Simulation summary

Ge5Se2Te3 (R-3m, No. 166) by TPSS → formation energy from the elements -0.2 eV atom⁻¹
MgCoAu (Amm2, No. 38) by SevenNet-0 (machine-learned potential) → formation energy from the elements -0.1 eV atom⁻¹
Cs2PbZnBr6 (Pmm2, No. 25) by LDA → formation energy from the elements -1.5 eV atom⁻¹
TaWCN (P3m1, No. 156) by SCAN (remark: doubtful: it includes the strain energy of another functional's geometry) → formation energy from the elements -0.6 eV atom⁻¹
TiSeTe, sheet by MACE-MPA-0 (machine-learned potential) → formation energy from the elements -0.8 eV atom⁻¹
Ta5NbN6 (Pmm2, No. 25) by r2SCAN → formation energy from the elements -1.4 eV atom⁻¹
Ti2PtAg (P4/mmm) by PBE → formation energy from the elements -0.4 eV atom⁻¹
Ni2GeSi (P2_1/m, No. 11) by PET-OMat-S (machine-learned potential) → formation energy from the elements -0.4 eV atom⁻¹
Gd9W4Sb (P6_3/mmc, No. 194) by PBE+U → formation energy from the elements 0.1 eV atom⁻¹
In3GaTe4 (I-42m, No. 121) by PBEsol → formation energy from the elements -0.3 eV atom⁻¹
GeBi3SbTe7 (P3m1, No. 156) by r2SCAN (remark: doubtful: it includes the strain energy of another functional's geometry) → formation energy from the elements -0.2 eV atom⁻¹
Zn3PAs (Pmm2, No. 25) by PBE+D3 (remark: doubtful: it includes the strain energy of another functional's geometry) → formation energy from the elements -0.1 eV atom⁻¹
LiW3S6 (P-3m1, No. 164) by LAK (remark: doubtful: it includes the strain energy of another functional's geometry) → formation energy from the elements -0.6 eV atom⁻¹
WMoTe4 (Cc, No. 9) by PBE (remark: doubtful: it includes the strain energy of another functional's geometry) → formation energy from the elements -0.2 eV atom⁻¹
HfZrBr4Cl4 (P2, No. 3) by PBE+D3(BJ) → formation energy from the elements -1.8 eV atom⁻¹
rock salt titanium(III) nitride (Fm-3m, No. 225) by PBE → formation energy from the elements -1.7 eV atom⁻¹ [experiment: formation enthalpy = -336 kJ/mol (NaCl type, 298 K)]
Hf2ZrS2Se4 (Cm, No. 8) by SCAN (remark: doubtful: it includes the strain energy of another functional's geometry) → formation energy from the elements -1.6 eV atom⁻¹
GeSi2 (I-4m2, No. 119) by PET-OMat-S (machine-learned potential) → formation energy from the elements 0.0 eV atom⁻¹
NbTaC2 (R-3m, No. 166) by LDA (remark: doubtful: it includes the strain energy of another functional's geometry) → formation energy from the elements -0.7 eV atom⁻¹
KLaBi (I4/mmm, No. 139) by PBE+D4 → formation energy from the elements -0.5 eV atom⁻¹
cobalt monogermanide (CoGe) (P6_3/mmc, No. 194) by PBEsol → formation energy from the elements 0.2 eV atom⁻¹
Ca3Ag3AsP2 (P3, No. 143) by rVV10 (remark: doubtful: it includes the strain energy of another functional's geometry) → formation energy from the elements -0.8 eV atom⁻¹
Cd5HgSe6 (P-3m1, No. 164) by PBEsol → formation energy from the elements -0.4 eV atom⁻¹
Mg2Sn2STe3 (Pmmm, No. 47) by PBEsol → formation energy from the elements -0.6 eV atom⁻¹
MgAg2SiO4 (I-4, No. 82) by MACE-MPA-0 (machine-learned potential) → formation energy from the elements -1.9 eV atom⁻¹
HfTi3Si3Ge (Pm, No. 6) by PET-OMAD-S (machine-learned potential) → formation energy from the elements -0.8 eV atom⁻¹
NaYMn3O8 (P3m1, No. 156) by PBE+U → formation energy from the elements -2.2 eV atom⁻¹
SiSeBr2 (C2/m, No. 12) by rVV10 → formation energy from the elements -0.2 eV atom⁻¹
SnPb3CGe3 (Cm, No. 8) by LDA (remark: doubtful: it includes the strain energy of another functional's geometry) → formation energy from the elements 0.6 eV atom⁻¹
MoWS4 (P-6m2, No. 187) by PBE (remark: doubtful: it includes the strain energy of another functional's geometry) → formation energy from the elements -1.0 eV atom⁻¹
HfSnS4 (Imma) by r2SCAN → formation energy from the elements -1.1 eV atom⁻¹
InGa3O6 (R-3, No. 148), R-3-ordered, unlike-pair fraction 50% by MACE-MPA-0 (machine-learned potential) → formation energy from the elements -1.9 eV atom⁻¹